Q: What does MS1 give for a substitutional Br impurity at the S site (site 3 of 4) in In5S7 [C2/m, No. 12] (1 in 21) (remark: doubtful: it includes the strain energy of another functional's geometry)?
A: The substitution energy is 0.18 eV.

Q: What does PBEsol+D3(BJ) give for a substitutional Sb impurity at the Te site (next to 1 Ga and 2 In) in InGa7Te2Se6 [P1, No. 1] (1 in 4) (remark: doubtful: it includes the strain energy of another functional's geometry)?
A: The substitution energy is 0.98 eV.

Q: What does r²SCAN give for a substitutional Co impurity at the Ag site in B11 TiAg [P4/nmm, No. 129] (1 in 16)?
A: The substitution energy is 0.87 eV.

Task: estimate the r²SCAN result for Cu substituting for Ta (site 1 of 2) in 6R-TaS2 [R3m] (1 in 8) (remark: doubtful: it includes the strain energy of another functional's geometry).
Answer: substitution energy 3.44 eV

Q: What does PBEsol give for a substitutional Ni impurity at the Rh site (site 2 of 5) in MoFeRh14 [P4/mmm, No. 123] (1 in 28)?
A: The substitution energy is -0.09 eV.

Q: What does r²SCAN give for a substitutional Sc impurity at the In site (site 2 of 2) in La9In3O2 [P-3m1, No. 164] (1 in 6)?
A: The substitution energy is 1.93 eV.

Q: What does TM give for a substitutional Fe impurity at the In site (next to 2 N and 2 P) in In3NP2 [I-4m2, No. 119] (1 in 15) (remark: doubtful: it includes the strain energy of another functional's geometry)?
A: The substitution energy is 1.36 eV.

Q: What does BLYP give for Zn substituting for Ga (site 2 of 3) in Y2IrPd3Ga4 [P-4m2] (1 in 12) (remark: doubtful: it includes the strain energy of another functional's geometry)?
A: The substitution energy is -0.12 eV.

Task: estimate the HSE06 result for a substitutional C impurity at the N site (site 2 of 2) in Hf4InN3 [P6_3/mmc, No. 194] (1 in 18).
Answer: substitution energy 0.80 eV

Task: estimate the PET-OMAD-S (machine-learned potential) result for a substitutional Li impurity at the Pt site in Pt2CuAl [P4/mmm, No. 123] (1 in 16).
Answer: substitution energy 0.65 eV

Task: estimate the PET-MAD-S 1.6 (machine-learned potential) result for a substitutional Ba impurity at the K site in KGeTe3 [P-1, No. 2] (1 in 6).
Answer: substitution energy -1.82 eV

Q: What does PBEsol give for a substitutional Si impurity at the Se site in B1 CdSe (1 in 16) (remark: doubtful)?
A: The substitution energy is 2.97 eV.

Task: estimate the r²SCAN result for a substitutional Sn impurity at the Nb site (next to 1 C and 5 N) in Ti5Nb3C2N6 [Pm, No. 6] (1 in 6).
Answer: substitution energy 5.50 eV

Q: What does HSE06 give for a substitutional In impurity at the Sn site (site 3 of 3) in Sn4S4Se3Te [Cm, No. 8] (1 in 8)?
A: The substitution energy is 0.34 eV.

Task: estimate the rev-vdW-DF2 result for a substitutional W impurity at the Nb site (site 3 of 3) in Ti2Nb4N3 [Cm, No. 8] (1 in 12) (remark: doubtful: it includes the strain energy of another functional's geometry).
Answer: substitution energy 0.79 eV

Task: estimate the r²SCAN result for a substitutional Ag impurity at the Mg site in chalcopyrite MgGeP2 (1 in 10).
Answer: substitution energy 2.22 eV

Q: What does r2SCAN+rVV10+SOC give for a substitutional vanadium impurity at the Te site in PbGeTeO6 [P312, No. 149] (1 in 6)?
A: The substitution energy is -3.13 eV.

Task: estimate the SG4 result for a substitutional Sn impurity at the Ga site (site 2 of 3) in La2CuGa4Al3 [C222, No. 21] (1 in 12) (remark: doubtful: it includes the strain energy of another functional's geometry).
Answer: substitution energy 0.69 eV

Q: What does r²SCAN give for a substitutional In impurity at the Sn site (site 5 of 6) in Sn3Ge3Si [Cm, No. 8] (1 in 18)?
A: The substitution energy is 0.03 eV.

Task: estimate the HSE06 result for a substitutional Cl impurity at the C site (next to 6 Ti) in Ti3TaGa2C2 [P3m1, No. 156] (1 in 8) (remark: doubtful).
Answer: substitution energy 2.27 eV

Task: estimate the vdW-DF-C09 result for a substitutional Pt impurity at the Au site (site 1 of 3) in Sr2MgAu4In3 [C222, No. 21] (1 in 12) (remark: doubtful: it includes the strain energy of another functional's geometry).
Answer: substitution energy -0.35 eV

Q: What does HSE06 give for a substitutional Sn impurity at the vanadium site in V3S4 [P6_3/m, No. 176] (1 in 12)?
A: The substitution energy is 4.11 eV.

Task: estimate the r²SCAN result for a substitutional W impurity at the Rh site in Ti2Rh [I4/mmm, No. 139] (1 in 9).
Answer: substitution energy 2.36 eV

Q: What does r2SCAN+SOC give for a substitutional F impurity at the C site in Ti2AlC MAX phase [P6_3/mmc, No. 194] (1 in 8) (remark: doubtful: it includes the strain energy of another functional's geometry)?
A: The substitution energy is -1.19 eV.